First-principles data

| Compound | Case | Functional | Remark | Infrared intensity I⊥ (per cell, field perpendicular to the surface plane) [km/mol] |
|---|---|---|---|---|
| amorphous InGaZnO4 with 6.9 OH per nm² | band of the bend of OH bonded to Ga and In (the lower in wavenumber of 2 such; one mode per cell) at the reacting site after the step O-GaMe2* + H2O → O-GaMe(OH)* + CH4 (earlier: GaMe3 binds at O-H and loses Me as CH4), 1.2 nm² cell | r2SCAN+rVV10 | not checked against measurements; one small patch, and a learned potential made the glass; the product may have lower forms | 7.9 |